Simulation summary

[rev-vdW-DF2] uncovered (0001) face of ruthenium, band of the in-plane vibration of H bonded to three Ru (2 modes per cell) at the reacting site before the step Br* + H* → HBr (earlier: HBr dissociates at a bond to H), 1.0 nm² cell (remark: such values missed their lab check in r2SCAN+rVV10): intensity-weighted centroid of the harmonic frequencies = 766 1/cm
[PBE0-D3(BJ)//ωB97X-D3(BJ)] protonolysis reaction TiI₄(g) + CH₃OH(g) → Ti(CH₃O)I₃(g) + HI(g) (remark: the same calculation in ωB97M-V missed its lab check on transition metals' reaction enthalpies): H(products) − H(reactants) at 298 K = -22.8 kJ/mol
[r2SCAN on HSE06 geometries] sinoite (disilicon dinitride oxide), complex of an aluminum substitutional on silicon and hydrogen in an interstitial position (Al_Si–Hᵢ), charge +1, spin 1/2, about C1 symmetry, nucleus: Al with 1 O at 1.68 Å and 3 N at 1.78 to 1.93 Å, part of the defect, 1.88 Å from the atom with the most spin (remark: the isotropic part lacks core polarization): ²⁷Al isotropic hyperfine coupling constant = -21.0 MHz, ²⁷Al anisotropic hyperfine constant b (A∥ = a + 2b) = 0.37 MHz
[PBEsol on r2SCAN+rVV10 geometries] a free-standing (112) film of 3 cation layers cut from tetragonal (P42/nmc) ZrO2, indexed on a 3.6 × 3.6 × 5.2 Å cell, bare, held to its symmetry (remark: not checked against measurements): bulk energy difference ΔE, parent phase minus monoclinic (P21/c) phase = 78.7 meV per cation
[r2SCAN + Boltzmann transport with a constant relaxation time] rock salt tin antimonide, r2SCAN structure (remark: this method missed its lab check on Hall coefficients for a constant mean free path; without dispersion, so weakly bound layers or chains may lie too far apart): normal Hall coefficient at 295 K (low field, negative for n-type conduction) = -1.79 ×10⁻¹⁰ m³/C
[r2SCAN with semicore states] amorphous InGaZnO4 of low density (4.75 g/cm³), O atom (bonded to 1 Ga and 2 Zn at 1.83 to 1.97 Å), defect-free, quenched sample 3 (remark: such values missed their lab check; a learned potential made the glass): nuclear quadrupole coupling constant C_Q of ¹⁷O = 5.29 MHz
[ωB97M(2)//PBE0-D3(BJ)] gas-phase reaction YCp2(NiPr2) → YCp2 + NiPr2 (remark: not checked against measurements): BDE at 298 K = 354.0 kJ/mol
[ωB97M-V/SMD//B3LYP-D4 with no outer waters] [In(C₃H₅NO₂S)(H₂O)₄]⁺ cation in water, distorted octahedral, singlet, ligand bound by 1 amine N and 1 thiol S; ligand, in any protonation state: L-cysteinate: In–ligand Wiberg bond order (amine N donor) = 0.35, Wiberg bond order from In to the ligand's thiol S = 0.82, In–Ow Wiberg bond index (min) = 0.27, largest In–O(water) Wiberg bond index = 0.29
[r2SCAN+rVV10//rev-vdW-DF2] the reaction SiHN(CH3)2* → N(CH3)2* + SiH* on Mo(321) (remark: not checked against measurements): reaction energy relative to isolated adsorbed species, without coadsorbate interactions = -0.77 eV
[ωB97M-V//ωB97X-D3(BJ)] gas-phase dissociative electron attachment e⁻ + ZnEtF → ZnF + C2H5⁻ (remark: not checked against measurements): Eth (thermochemical, 0 K) = 3.25 eV
[r²SCAN] iridium in #225, freestanding [111]-oriented nanowire, 0.57 nm in diameter,, 12 atoms per repeat: broken-bond fraction of the ideal bulk-truncated structure (bulk bonds ≤ 3.27 Å) = 46 %, fraction of atoms with CN < CN_bulk in the ideal bulk-truncated structure = 100 %
[PBEsol on HSE06 geometries] zinc monoxide, silver substitutional on zinc (Ag_Zn), charge +1, spin 1, about Cs symmetry, nucleus: Zn with 4 O at 1.95 to 1.99 Å, 3.17 Å from the atom with the most spin, mean of 2 alike (remark: the isotropic part lacks core polarization): isotropic hyperfine coupling constant of ⁶⁷Zn = -3.36 MHz, b(⁶⁷Zn) (hyperfine convention A∥ = a + 2b) = -0.80 MHz
[r2SCAN+rVV10] ZnEt2 adsorbed on a free sheet of graphene, coverage 0.77 per nm², intact: shortest adsorbate-surface Zn(ads)···C(surf) contact (non-bonded) = 3.46 Å
[a collision-limit estimate on CCSD(T)//PBE0-D3(BJ)] gas-phase reaction AuMe(CNMe) → AuMe + CNMe, CNMe: methyl isocyanide (remark: not checked against measurements): log₁₀ of the upper-bound high-pressure-limit rate coefficient in s⁻¹ at 200 °C = -0.7, log₁₀ of the upper-bound high-pressure-limit rate coefficient in s⁻¹ at 300 °C = 2.4, log₁₀ of the upper-bound high-pressure-limit rate coefficient in s⁻¹ at 400 °C = 4.7
[r2SCAN-D4//ωB97X-D3(BJ)] gaseous Si(CH2Ph)Cl3, name: (benzyl)trichlorosilane (remark: this method's mean absolute error is over its lab check's limit): EA (adiabatic) = 0.61 eV
[r²SCAN] InGaZnO4 (R3m) with Nb on 11.1% of the Ga sites (1.4×10²¹ cm⁻³), crystal with Ga and Zn in separate layers, periodic array of neutral dopants, at the undoped r2SCAN lattice, site symmetry m, no spin-orbit coupling (remark: the same calculation in HSE06 missed its lab check; another form is close in energy, and other methods may prefer it): Fermi level with the valence band maximum set to zero = 3.126 eV, increase in the optical gap ΔEg,opt = 1.384 eV, optical m* for n-type carriers = 0.491 m_e, unscreened plasma frequency = 1.96 eV
[r2SCAN+rVV10] bare AlN(10-10), gain peak (mostly the umbrella of CH3 bonded to Al and Si) in the infrared difference spectrum (after less before, reacting groups only, field normal to the surface, 20 cm-1 line width) of the step SiMe3(NMe2) → SiMe3* + NMe2*, 0.9 nm² cell (remark: the product may have lower forms): harmonic frequency ω = 1277 1/cm
[transition-state theory on rev-vdW-DF2//r2SCAN+rVV10] unpassivated Pt(111) surface, reaction MoO2Cl2 → MoOCl2* + O* (dissociative adsorption), 1.07 nm² cell (remark: r2SCAN+rVV10 missed its lab check on barriers; its electronic state is in doubt; other bonds change too): decadic logarithm of the rate per available site in 1/s, from the gas phase over the barrier, at 1 Torr and 100 °C = -0.3, decadic logarithm of the rate per available site in 1/s, from the gas phase over the barrier, at 1 Torr and 200 °C = -0.2, decadic logarithm of the rate per available site in 1/s, from the gas phase over the barrier, at 1 Torr and 300 °C = -0.1, decadic logarithm of the rate per available site in 1/s, from the gas phase over the barrier, at 1 Torr and 400 °C = -0.1
[LC-ωPBE-D3(BJ)/SMD//B3LYP-D4] Si-Si scission by H₃PO₄(aq) (Si model cluster: Si(SiH₃)(OH)₂-SiH₃), 3 further explicit waters, etchant at 1 mol/L, direct path with no adduct (remark: this method missed its lab check): Gibbs free energy barrier at 25 °C (largest rise from the reactants or any preceding minimum) = 106.9 kJ/mol, log10 of the Eyring rate constant per bond (s⁻¹) at 25 °C and 1 M etchant = -5.9
[DFT-LDA] antipolar Pbca-HfO₂ with 6.25% of the host cations replaced by silicon, clamped to the polar phase's (111) plane at 0% biaxial strain, in its own lowest orientation, one quasi-random Hf30Si2O64 cell (remark: not checked against measurements): shortest lattice parameter of the pseudocubic cell = 4.944 Å, median of the three pseudocubic lattice parameters = 4.985 Å, longest pseudocubic axis = 5.156 Å
[transition-state theory on HSE06-D3(BJ)//r2SCAN+rVV10] clean Si(001)-(2×1) with one Ga substituted at the closest like top-layer site that is not bonded to the reaction site, reaction GeH4(g) → GeH3* + H* (dissociative adsorption) at the two atoms of one dimer (bare Si and bare Si), 2.36 nm² cell (remark: r2SCAN+rVV10 missed its lab check on barriers): decadic logarithm of the rate per available site in 1/s, from the gas phase over the barrier, at 1 Torr and 400 °C = 3.4, decadic logarithm of the rate per available site in 1/s, from the gas phase over the barrier, at 1 Torr and 600 °C = 3.3, decadic logarithm of the rate per available site in 1/s, from the gas phase over the barrier, at 1 Torr and 800 °C = 3.3, decadic logarithm of the rate per available site in 1/s, from the gas phase over the barrier, at 1 Torr and 1000 °C = 3.4, log k (base 10, s⁻¹) referenced to the adsorbed state, T = 400 °C = 8.5, log k (base 10, s⁻¹) referenced to the adsorbed state, T = 600 °C = 9.2
[r²SCAN] baddeleyite-type hafnium dioxide, barium substitutional on hafnium (Ba_Hf), net spin 1 μB at charge -1 and 0 μB at charge -2 (remark: one charge is never the lowest (negative U); such values missed their lab check): emission linewidth at 0 K for electron capture by the -1 charge state = 0.53 eV
[HSE06 (relaxed in HSE06)] absorbed moisture (a single H2O, molecular or as two -OH groups) in amorphous indium-gallium-zinc oxide with a metal atom ratio of 1:4:1, at a site beside a void where it rests at charge 0 as a whole molecule, with O bonded to In at 2.31 Å (remark: a learned potential made the glass; not checked against measurements, and a related check on crystals missed; one site in one model): relative energy of the two-OH form (intact molecule taken as zero) = 0.07 eV
[r²SCAN] 4H-carborundum, complex of an arsenic substitutional on silicon and a boron substitutional on silicon (As_Si–B_Si), in its lowest form at each charge (remark: not checked against measurements): relaxation volume of the defect with charge 0 = -4.4 Å³, formation energy sensitivity to equibiaxial tensile strain in the (001) plane for the defect with charge 0, ∂E_form/∂ε = 117 meV/%, dE_f/dε for uniaxial stress ∥ [100] (ε > 0 in tension, q = 0, min. over orientations) = 47 meV/%, highest slope of formation energy vs. tensile strain among defect orientations, uniaxial stress along [100], charge 0 = 48 meV/%